Computed values

| Crystal | Space group | Case | Functional | Remark | Result |
|---|---|---|---|---|---|
| K2NaIrCl6 | I4/m | - | r2SCAN meta-GGA | - | unit-cell edge length a 6.976 angstrom; c-axis length 10.29 angstrom |
| VMn2Si | F-43m | - | DFT (PBEsol) | doubtful | density 6.876 g/cm3; average nearest-neighbor distance 2.456 angstrom; mean interatomic distance between manganese and its 8 nearest neighbouring atoms 2.456 angstrom; mean interatomic distance between vanadium and its 8 nearest neighbouring atoms 2.456 angstrom |
| WSb2S | C2/m | (010) surface, 7.9 Å film | DFT-LDA | doubtful: it includes the strain energy of another functional's geometry | surface energy per unit area 1.1 J m⁻² |
| ZnCd4S4Te | Imm2 | (010) face, 8.3 Å thick | DFT (PBEsol) | - | VBM depth below vacuum 5.1 eV |
| CuAgSr | P-6m2 | - | r2SCAN meta-GGA | - | mean atomic volume 24 A^3/atom |
| Cu3AgCo | I4mm | - | PBEsol+DMFT | - | largest lasting magnetic moment of any d shell in the paramagnetic regime 1.401 Bohr magnetons; instantaneous d-shell moment (maximum over sites) 1.757 Bohr magnetons |
| In5NAs4 | Imm2 | substitutional Fe impurity at the In site (next to 2 N), site fraction 1/15 | DFT (PBEsol) | doubtful: it relaxed to a cell whose proportions differ from the given one's by over 8% | DOS near EF (about ±0.4 eV) 0.209 states/eV per atom; electron spin polarization in an energy window around EF -0.47 %; net spin magnetization integrated over the cell 3.972 Bohr magnetons; largest local magnetic moment (spin contribution) 3.041 Bohr magnetons |
| GaLa5Se4 | I4/m | (100) face, 9.6 Å thick | MACE-MPA-0 (machine-learned potential) | - | surface energy per unit area 0.8 J m⁻² |